low-density amorphous SiO<sub>2</sub> network, reaction Si-O + H2 → Si-H + H-O of one molecule with one Si-O bond, for one 1.63 Å Si–O bond chosen for its low-energy transition state, attacked Si coordinated by 4 O, leaving O by 2 Si, Si–O–Si angle 125° by r²SCAN+rVV10 (remark: not checked against measurements; the glass is a bond-switching model) → initial-state energy (molecule next to the bond) referenced to the free gas and the bare glass -0.09 eV